1. SrBeAsH in P4/nmm, neutral H interstitial, 32-atom cell, from the pure elements: PBEsol formation energy 1.34 eV
2. Pt2NiCuAl6 in P3m1, neutral Al vacancy (next to 3 Ni and 3 Pt), 30-atom cell, from the pure elements: vdW-DF-cx (remark: doubtful: it includes the strain energy of another functional's geometry) formation energy 2.67 eV
3. La6ZrO12 in R-3, neutral Zr-on-La antisite, 38-atom cell, from the pure elements: vdW-DF2 (remark: doubtful: it includes the strain energy of another functional's geometry) formation energy -2.48 eV
4. Pd₆PtSc in P4/mmm, #123, neutral Pd on the Pt site (PdPt), vs. pure elements, 32 atoms/cell: PBEsol formation energy 0.00 eV